Calculated properties

Task: estimate the DFT (r2SCAN) result for AlCN₂Nb₂ (space group I4mm).
Answer: near-Fermi-level density of states (DOS, window half-width ≈ 0.2 eV) 0.267 states/eV per atom